DFT results

| Formula | Space group | Case | Functional | Remark | Only stable charge state q [e] |
|---|---|---|---|---|---|
| InAl$_{3}$As$_{4}$ | P$\bar{4}$3m | B-on-In substitution (B$_\text{In}$), an ordered alloy | DD-RSH-CAM | - | 0.00 |
| InAl$_{7}$N$_{8}$ | Cm | Sc-on-In substitution (Sc$_\text{In}$), an ordered alloy | HSE06 hybrid DFT | - | 0.00 |
| rocksalt PbSe | Fm$\bar{3}$m | Cd-on-Pb substitution (Cd$_\text{Pb}$) | HSE06 hybrid DFT | this method missed its lab check | 0.00 |